{"compound": "monoclinic ZrO2", "space_group": "P21/c", "system": "La on Zr's site next to N on O's site, charge -1, spin 1/2, on the O site with 4 Zr at a mean 2.21 Å, about C1 symmetry, nucleus: Zr with 6 O at 2.05 to 2.36 Å and 1 N at 2.19 Å, 2.19 Å from the atom with the most spin", "method": "r2SCAN on HSE06 geometries", "remark": "this charge is never the stable one; the isotropic part is numerically unsure by about 3 MHz; the isotropic part lacks core polarization; in a test radical the isotropic part was over 25% off the all-electron value", "⁹¹Zr Fermi contact term A_iso [MHz]": 12.2}
{"compound": "HZO", "space_group": "Pc", "system": "Y(Zr)-N(O), polar orthorhombic phase, Hf and Zr in alternate (001) planes, charge +3, spin 1/2, on the O site with 1 Hf and 2 Zr at a mean 2.11 Å, about C1 symmetry, nucleus: Zr with 7 O at 2.07 to 2.36 Å, 3.2 Å from the atom with the most spin", "method": "DD-PBE0 on HSE06 geometries", "remark": "the isotropic part is numerically unsure by about 3 MHz; the isotropic part lacks core polarization", "⁹¹Zr Fermi contact term A_iso [MHz]": -15.6}